Computed values

Task: estimate the HSE06 on r2SCAN geometries result for an O atom (bonded to 1 In, 1 Ga and 1 Zn; 3.64 Å from the defect) at an O vacancy (charge +2; the missing O was bonded to 2 In, 1 Ga and 1 Zn; nearest metals In at 2.4 Å, In at 2.5 Å, Zn at 2.5 Å, Ga at 2.9 Å and Ga at 3.4 Å) in amorphous InGaZnO4 (cooled at 3 K/ps) (remark: such values missed their lab check; a learned potential made the glass).
Answer: C_Q (e²qQ/h) of ¹⁷O 4.64 MHz